Calculated properties

According to r²SCAN, decohesion between adjacent (10$\bar{1}$0) planes in hexagonal molybdenum monophosphide (MoP) (P$\bar{6}$m2, hexagonal) (WC-type structure, cut between atomic planes 1.87 Å apart, with P outermost on one side and Mo on the other) (remark: r2SCAN probably overstates the clean faces' magnetism) has a rigid separation energy (at a rigid opening of 1.05 Å) of 3.296 J/m², a rigid separation energy (at a rigid opening of 1.4 Å) of 4.079 J/m², a rigid separation energy (at a rigid opening of 1.9 Å) of 4.656 J/m², a rigid separation energy (at a rigid opening of 2.6 Å) of 4.962 J/m², a rigid separation energy (at a rigid opening of 3.6 Å) of 5.091 J/m² and a rigid separation energy (rigidly separated, far apart) of 5.148 J/m².
At the rev-vdW-DF2 level, TiCpCl3 adsorbed on Al-terminated Al3Ti(110) precovered with 7.1 CH3 per nm² (1.4 nm² cell) (remark: an adsorbed state may be short-lived; the layer has a lower arrangement that the search missed; the layer is metastable) shows a longest Ti-C bond length within the adsorbate of 2.37 Å, a C-C bond length within the adsorbate of 1.42 Å and a Ti-Cl bond length within the adsorbate of 2.23 Å.
According to HSE06, Nb on Hf's site next to interstitial H in monoclinic HfO2 (P21/c) (charge -1, spin 1/2, about C1 symmetry, nucleus: Hf with 7 O at 2.01 to 2.27 Å, 3.9 Å from the atom with the most spin) (remark: hardly checked against measurements for such a metal; the isotropic part lacks core polarization) has a principal ¹⁷⁷Hf hyperfine value (smallest in size) of 5.39 MHz, a principal ¹⁷⁷Hf hyperfine value (middle in size) of 5.41 MHz and a principal ¹⁷⁷Hf hyperfine value (largest in size) of 6.51 MHz.
At the scalar-relativistic LDA level, an isolated system of one neutral tantalum atom and one neutral mercury atom (lowest electronic state found, relative to the separate atoms) (remark: not checked against measurements) shows an interaction energy (1 Å apart) of 316.9 eV and an interaction energy (1.1 Å apart) of 198.6 eV.
At the HSE06 on r2SCAN geometries level, an H atom (of a hydroxyl; nearest O at 0.979 and 1.97 Å; its O has Ga at 2.07 Å (which has 4 O), In at 2.20 Å (6 O), In at 2.26 Å (7 O)) at interstitial H (charge -1; as a hydroxyl; nearest metals Ga at 2.6 Å, Ga at 2.6 Å, In at 2.6 Å, Ga at 2.6 Å and In at 2.7 Å) in amorphous oxide with a metal composition of In:Ga:Zn = 3:2:1 (remark: such values missed their lab check, which had only other elements; a learned potential made the glass; it may ionize in a larger cell; metals trap two of the electrons, and in HSE06 such forms are almost never as stable as charge +1) shows a quadrupole coupling C_Q of ²H of 0.256 MHz and a field-gradient asymmetry η of 0.04.
At the r²SCAN level, the O-site N dopant in a-InGaZnO$_{4}$ (at an O site originally bonded to Ga at 1.92 Å, Zn at 2.00 Å, Ga at 2.11 Å, In at 2.25 Å) (remark: a learned potential made the glass; not checked against measurements, and a related check on crystals missed; a single hole may be bound too weakly; one site in one model) shows a transition level below conduction band (+1/0) of 0.70 eV and a transition level above valence band (+1/0) of 0.60 eV.
According to r²SCAN, a Zn atom (bonded to 4 O; 3.13 Å from the defect) at interstitial H (charge +1; as a hydroxyl; nearest metals Zn at 2.4 Å, In at 2.5 Å, In at 2.6 Å, In at 2.7 Å and In at 3.0 Å) in amorphous oxide with a metal composition of In:Ga:Zn = 5:1:6 (remark: such values missed their lab check; a learned potential made the glass; the structure isn't a minimum in HSE06) has a quadrupole coupling C_Q of ⁶⁷Zn of 13.9 MHz and a field-gradient asymmetry η of 0.88.
According to r2SCAN on r2SCAN+rVV10 geometries, an S atom (in SH; bonded to H, and to 2 In of the surface) of the adsorbed product of the step OH* + H2S → SH* + H2O on hydroxylated (111) surface of bixbyite-type In$_{2}$O$_{3}$ with a bridging OH coverage of 3.4 nm⁻² (coverage 0.56 per nm²) (remark: the product may have lower forms) has a Bader charge of S (ground state) of -0.47 e, a Bader charge of S (with the core hole, counting its charge) of -0.31 e and an adsorbate's gain of Bader electrons with the core hole (which overstates the charge transfer) of 0.39.
At the rev-vdW-DF2//r2SCAN+rVV10 level, the etch step F2(g) → F (on the site's neighbour Si) + F (on the site's neighbour Si), with the surface's Si-Si and As-Si parted (the first reaction of F2 near the Si-Si back bond of (*Si)2(*SiH)SiH; doped with As; As in place of a subsurface Si, two bonds from the site) on H-Si(100) surface (2×1, 1 H on each dimer atom) (1.18 nm² cell) (remark: not checked against measurements; a state is metallic, and so sensitive to the k-mesh; for very heavy doping, and the dopant's effect is uncertain by about 0.1 eV) shows a reaction energy (from the separated reactants to the product) of -6.79 eV.
At the RPBE//rev-vdW-DF2 level, the surface reaction IrH(PF$_{3}$)$_{4}$_ads → Ir(PF$_{3}$)$_{4}$_ads + H_ads on Ir(111) with 5.0 × 10¹⁴ cm⁻² of preadsorbed P (1.61 nm² cell) (remark: this method puts whole depositions too far uphill) shows a reaction energy (each species adsorbed separately) of 0.35 eV.
At the PBEsol ΔSCF on r2SCAN+rVV10 geometries level, an N atom (bonded to 2 C and Hf) of intact adsorbed Hf(NEtMe)4 on clean NiSi(010) (Pnma setting, b the shortest axis) (coverage 0.44 per nm²) (remark: its lab check passed, but had no case like this; the thin slab distorts; the surface is metastable, as it has a lower form; a charge-transfer final state, so the main line may lie higher) shows a core-level N 1s binding energy (from the Fermi level, calibrated to one measured line) of 398.75 eV.
According to ωB97X-D3(BJ), the gas-phase protolysis Cu(acac)2 + HN(CH3)2 → Cu(N(CH3)2)(acac) + Hacac (Hacac: acetylacetone (enol), acac: acetylacetonate) has a Cu-O distance (reacting bond in the first reactant) of 1.92 Å, a Cu-O Mayer bond order (reacting bond in the first reactant) of 1.16, a Hirshfeld charge on the Cu in the first reactant of 0.65 e, a H-N distance (reacting bond in the second reactant) of 1.01 Å and a H-N Mayer bond order (reacting bond in the second reactant) of 0.98.
According to transition-state theory on RPBE//r2SCAN+rVV10, the etch step (*O)SiF3 + Cl(g) → *O• + SiClF3(g) (Cl• breaking the last Si-O back bond, from the Si side; once the site has reacted with 2 HF) on non-crystalline SiO$_{2}$ with 4.1 F atoms per square nanometre (at a site where one Si atom starts bonded to F at 1.56, F at 1.57, F at 1.57, O at 1.60 Å, 1.45 nm² cell) (remark: r2SCAN+rVV10 missed its lab check on barriers; one patch of a glass that a learned potential made; one site of one small amorphous model; semilocal DFT tends to lower or remove radicals' barriers; the surface is metastable, as it has a lower form; without the halogen atom's spin-orbit coupling) has a log10 of the rate of crossing the barrier in s⁻¹ (from the gas at 1 Torr, per free site, 25 °C) of -19.3, a log10 of the rate of crossing the barrier in s⁻¹ (from the gas at 1 Torr, per free site, 250 °C) of -9.3 and a log10 of the rate of crossing the barrier in s⁻¹ (from the gas at 1 Torr, per free site, 600 °C) of -3.9.
According to LAK on r2SCAN geometries, an O atom (bonded to 2 Ga and 2 Zn at 1.86 to 2.40 Å) in amorphous Ga-Zn oxide (Ga:Zn = 1:2) (defect-free, quenched sample 3) (remark: such values missed their lab check; a learned potential made the glass) has a quadrupole coupling C_Q of ¹⁷O of 3.19 MHz.
According to harmonic transition-state theory on optB88-vdW//rev-vdW-DF2, the elementary step SiBrI$_{3}$* → SiI$_{3}$* + Br* on the Si-terminated ZrSi$_{2}$(021) surface, axes c < a < b (remark: the same calculation in rev-vdW-DF2 missed its lab check on barriers; the surface itself rearranges; only an estimate, as no saddle converged) has a log10 of the backward rate constant in s⁻¹ (300 °C, per site at unit coverages) of -3.1 and a log10 of the reaction probability per collision from the gas (300 °C) of 0.0.
At the HSE06 level, Zn on Al's site next to interstitial Cu in α-Al2O3 (R-3c) (charge +1, spin 1/2, about C1 symmetry, nucleus: Zn with 6 O at 1.93 to 2.13 Å and 1 Cu at 2.18 Å, part of the defect, 2.18 Å from the atom with the most spin) shows a quadrupole coupling eQVzz/h of ⁶⁷Zn of -2.50 MHz, a field-gradient asymmetry η of 0.43, a net spin on the atom (in its Voronoi cell) of -0.004 electrons, a net s spin on the atom (in its PAW sphere) of -0.002 electrons and a net p spin on the atom (in its PAW sphere) of -0.002 electrons.
According to r²SCAN, an O atom (bonded to 3 Ga and 1 Zn; 3.16 Å from the defect) at an O vacancy (charge 0; the missing O was bonded to 3 Ga; nearest metals Ga at 1.3 Å, Ga at 1.8 Å, Ga at 2.9 Å, Zn at 3.4 Å and Ga at 3.5 Å) in Ga-Zn-O in the amorphous phase (Ga:Zn at. ratio 2:1) (remark: such values missed their lab check; a learned potential made the glass; includes a lasting rearrangement of the glass; the sign means little, as η is near 1) has a quadrupole coupling C_Q of ¹⁷O of -2.63 MHz and a field-gradient asymmetry η of 0.96.
According to ωB97X-D3(BJ), gaseous Pt(CH3O)2(cod) (cod: 1,5-cyclooctadiene) has a dipole moment of 5.54 D.
At the r2SCAN on HSE06 geometries level, Mn on Hf's site in HfSiO4 (I41/amd) (charge 0, spin 3/2, about C2v symmetry, nucleus: O with 1 Si at 1.64 Å, 1 Mn at 1.91 Å and 1 Hf at 2.19 Å, 1.91 Å from the atom with the most spin, mean of 2 alike) shows a quadrupole coupling eQVzz/h of ¹⁷O of 5.30 MHz and a net spin on the atom (in its Voronoi cell) of -0.032 electrons.
According to DD-PBE0 on HSE06 geometries, the point defect $\mathrm{Mo_{Ge}}$ in rutile germanium(IV) oxide (charge +1, spin 1/2, about D2h symmetry) has a net spin on all the Ge atoms of 0.05 electrons, a net spin on all the Mo atoms of 0.82 electrons and a net spin on all the O atoms of 0.12 electrons.
According to harmonic transition-state theory on r2SCAN+rVV10//rev-vdW-DF2, the surface reaction CH$_{3}$OH(ads) → CH$_{3}$(ads) + OH(ads) on CH$_{2}$CHCHCH$_{2}$-covered Ru(0001) (2.0 CH$_{2}$CHCHCH$_{2}$ per nm²) (1.02 nm² cell) (remark: the same calculation in rev-vdW-DF2 missed its lab check on clean surfaces' barriers; a structure isn't fully relaxed; a lower path, on which other bonds change too, may exist) has a log10 of the forward rate constant in s⁻¹ (200 °C) of 3.4, a log10 of the forward rate constant in s⁻¹ (300 °C) of 5.5, a log10 of the forward rate constant in s⁻¹ (400 °C) of 7.0, a log10 of the backward rate constant in s⁻¹ (300 °C, per site at unit coverages) of -4.4 and a log10 of the reaction probability per collision from the gas (300 °C, if the layer doesn't block it) of -5.1.
At the r2SCAN+rVV10//rev-vdW-DF2 level, the reaction Ta((CH3)3CN)(N(CH3)2)2(NH2)* → Ta((CH3)3CN)(N(CH3)2)(NH2)* + N(CH3)2* on N-terminated ε-TaN(10-11) (remark: this method puts whole depositions too far uphill) shows a reaction energy (each species adsorbed separately) of -0.95 eV.
At the PBEsol level, the band of the W-F stretch of F bonded to W (one mode per cell) at the reacting site before the step WF4* → WF3* + F* (earlier: WF6 dissociates at its bond to F, then the fragment gives F to the face) on clean Mo(110) surface (1.1 nm² cell) (remark: such values missed their lab check in r2SCAN+rVV10) shows a harmonic wavenumber of 653 cm-1.
According to r2SCAN+rVV10, a single Mo adatom on Al(111) under 1.5% of biaxial tension (remark: not checked against measurements; a lower route may have been missed; functionals disagree on its spin) has a barrier for exchange with a surface atom of 0.235 eV.
According to RPBE, a perfect crystal of fcc Cu (pulled normal to (114) at 0 K with the lateral lattice held and no shear, in its smallest cell, which allows no slip) (remark: not checked against measurements) has an ideal tensile strength (the highest normal stress) of 18.1 GPa.
According to PBE0-D3(BJ) on r2SCAN+rVV10 geometries, the reaction Nb-O + HF → Nb-F + H-O of one molecule with one Nb-O bond in Nb$_{2}$O$_{5}$ in the amorphous state (at one 1.88 Å bond picked for a low product, with the attacked Nb bonded to 5 O, and the leaving O to 2 Nb at an angle of 99° to the bond) (remark: the same calculation in r2SCAN+rVV10 missed its lab check on reaction energies; a learned potential made the glass; other bonds change too; the search is unsure in glasses with a metal; the molecule splits at another bond first; the attacked bond doesn't fully break) has a reaction energy (from the free gas and the empty glass, negative if favourable) of -1.54 eV.
At the PBEsol on r2SCAN geometries level, lanthanum diffusion by exchange with a vacancy in cubic wolfram (W) (Pm$\bar{3}$n, cubic) (on W's site, paired with a vacancy of W) (remark: not checked against measurements) shows a migration barrier (along [010]) of 5.28 eV, a upper bound on the migration barrier (in all three dimensions) of 5.77 eV, a top of the highest hop in which the guest moves (above the lowest guest-vacancy pair) of 5.28 eV and a solute-vacancy binding energy (positive if they attract) of 3.80 eV.
According to transition-state theory on HSE06-D3(BJ)//r2SCAN+rVV10, the reaction GaCl(g) + NH2* → NH(GaHCl)* (insertion in a surface bond) at a surface Al atom on otherwise H-covered AlN(0001) (H on three top atoms in four, a neighbouring Al bears H, 1.00 nm² cell) (remark: not checked against measurements; a lower path may exist; the surface rearranged as it relaxed) has a log10 of the rate of crossing the barrier in s⁻¹ (from the gas at 1 Torr, per free site, 1100 °C) of 1.4, a log10 of the rate of crossing the barrier in s⁻¹ (from the gas at 1 Torr, per free site, 1350 °C) of 1.5, a log10 of the rate of crossing the barrier in s⁻¹ (from the gas at 1 Torr, per free site, 1600 °C) of 1.7, a log10 of the rate constant of crossing the barrier in s⁻¹ (from the adsorbed state, 1100 °C) of 3.7, a log10 of the rate constant of crossing the barrier in s⁻¹ (from the adsorbed state, 1350 °C) of 5.1 and a log10 of the rate constant of crossing the barrier in s⁻¹ (from the adsorbed state, 1600 °C) of 6.2.
According to r2SCAN molecular dynamics, one impact of a neutral 25 eV Xe atom on bare TiN(100) (incident along the normal, on a line that passes 1.08 Å from N at the top and 1.12 Å from Ti 0.2 Å below the top, slab at 0 K) (remark: not checked against measurements; one trajectory, not a mean) has a number of the slab's bonds left broken of 0.00.
According to r²SCAN, an O atom (bonded to 2 In and 2 Zn; 3.01 Å from the defect) at an O vacancy (charge 0; the missing O was bonded to 1 In and 3 Zn; nearest metals Zn at 1.7 Å, Zn at 1.8 Å, In at 2.2 Å, Zn at 2.7 Å and In at 3.0 Å) in In-Zn-O in the amorphous phase (In:Zn at. ratio 1:2) (remark: such values missed their lab check; a learned potential made the glass; it may ionize in a larger cell; includes a lasting rearrangement of the glass) has a quadrupole coupling C_Q of ¹⁷O of 1.63 MHz and a field-gradient asymmetry η of 0.13.
According to rev-vdW-DF2//r2SCAN+rVV10, the reaction NH2N(CH3)2(g) → NH2* + N(CH3)2* (dissociative adsorption; NH2 goes to the In atom and N(CH3)2 to the N atom) at two bonded surface atoms (bare In and bare N) on clean InN (10$\bar{1}$0) facet (1.61 nm² cell) (remark: r2SCAN+rVV10 missed its lab check on barriers; a carrier lies partly on the slab's underside; a higher saddle may lie on the way) has an activation barrier (from the adsorbed state) of 2.14 eV, a transition-state energy (relative to the separated reactants) of 0.31 eV and a reverse barrier of 2.37 eV.
According to r²SCAN, calcium diffusion by exchange with a vacancy in trigonal Ni$_{2}$Al$_{3}$ (P$\bar{3}$m1, trigonal) (on Al's site, paired with a vacancy of Al, rich limits set by the pure elements or spontaneous vacancies, ignoring other compounds) (remark: this method missed its lab check; diffusion in real samples may be far faster) has an activation energy of diffusion with equilibrium vacancies (Ni-rich) of 2.72 eV and an activation energy of diffusion with equilibrium vacancies (Al-rich) of 3.79 eV.